Calculations on Ag2As2S3Te3 (Cm) with GGA-PBE yield a unit cell dimension a of 10.92 Å, a lattice parameter b of 8.268 Å, a unit-cell parameter c of 8.480 Å, a density of 4.569 g/cm³, a mean distance to the closest neighbouring atom of 2.478 Å and a conventional unit cell angle β of 126.7 deg.